Calculated properties

| Compound | Symmetry | Case | Method | Remark | Result |
|---|---|---|---|---|---|
| Zn2CdMg3O6 | P3m1 | - | mBJ | - | theoretical energy band gap 3.2 eV |
| mullite-type Ga2Fe2Bi2O9 | - | - | PBE+U | - | magnetic moment per atom 0.0 μB per atom |
| Ti2CoSi | F-43m | -1% biaxial strain in the (001) plane | MACE-MPA-0 (machine-learned potential) | - | mean atomic volume 13 Å³/atom |
| TaVMoO8 | Cm | -1% uniaxial strain along [001] | r²SCAN+rVV10 | - | CBM effective mass 1.21 m_0 |
| ordered In0.5Ga0.5Te | P4/mmm | - | PBE | - | formation energy per atom -0.2 eV/atom |
| In2Sr4PN | Amm2 | +2% axial strain in the [100] direction | PBE | doubtful: the average over energy may be far from the value at the Fermi level itself, and can even change the other way | DOS near EF (about ±0.2 eV) 0.513 states/eV per atom |
| Zr2LaKSe6 | P4/mmm | - | PET-OMat-S (machine-learned potential) | - | mean atomic volume 29 Å³/atom |
| Nb6CN2 | P-31c | - | MACE-MPA-0 (machine-learned potential) | - | G_VRH 92.44 GPa; Young's modulus E in the Hill approximation 247.1 GPa; ω_max(Γ) of the simulation cell 571.8 cm-1; total-energy difference E − E(ordered P312) 0.127 meV atom⁻¹ |
| VHfSiGeTe8 | - | two-dimensional (2D) nanosheet | PBE | - | magnetic moment per atom 0.1 μB per atom |
| Sn2AsBr | Amm2 | +1.5% uniaxial strain along [100] | LDA | - | theoretical energy band gap 0.0 eV |
| NiCoSi4 | R-3m | (10-10) plane strained biaxially by -0.5% | PBEsol | - | lattice constant c 18.39 Å; density ρ 5.061 g cm⁻³; mean nearest-neighbour (NN) spacing 2.285 Å; shortest center-to-vertex distance in the Co coordination polyhedron 2.269 Å; maximum distance from Co to its first-shell neighbors 2.299 Å; perpendicular strain ε⊥ along the (10-10) normal 0.424 % |
| PtTiZr2Si4 | Pm | - | r²SCAN | - | mean atomic volume 16 Å³/atom |
| VWSSe3 | P3m1 | - | PBE | - | magnetic moment per atom 0.1 μB per atom |
| AgCsO | I4/mmm | uniaxial strain ∥ [100]: +1.5%, transverse dimensions constant | PBEsol | - | mean nearest-neighbour (NN) spacing 2.349 Å; shortest center-to-vertex distance in the Cs coordination polyhedron 2.967 Å; maximum distance from Cs to its first-shell neighbors 3.084 Å |
| VNa2Ge3O9 | P63/m | - | PBE+U | - | mean atomic volume 14 Å³/atom |
| Ta2S5 | Cmmm | at 1.5 GPa | PBEsol | - | DOS near EF (about ±0.2 eV) 0.531 states/eV per atom |